Computed values

ordered Sn0.25Ge0.75Se2O6 (R-3) by r2SCAN+rVV10 → ρ 4.65 g cm⁻³, signed distance to the hull of all other phases (positive above) 0 meV per atom, cohesive energy per atom 4.11 eV per atom
LaPd3Pt2 (P6/mmm) by r2SCAN meta-GGA → ρ 12.64 g cm⁻³, cohesive energy per atom 5.26 eV per atom, density of states at the Fermi energy 0.788 per eV per atom
CoIrIn6 (Cmmm) by r2SCAN meta-GGA → ρ 9.07 g cm⁻³, signed distance to the hull of all other phases (positive above) 7 meV per atom, cohesive energy per atom 3.42 eV per atom, density of states at the Fermi energy 0.25 per eV per atom
CoTe (P-3m1) by r2SCAN meta-GGA → ρ 6.26 g cm⁻³, signed distance to the hull of all other phases (positive above) 149 meV per atom, cohesive energy per atom 3.47 eV per atom, density of states at the Fermi energy 0.53 per eV per atom [measured: CoTe (B8, P63/mmc): density = 8.77 g/cm³]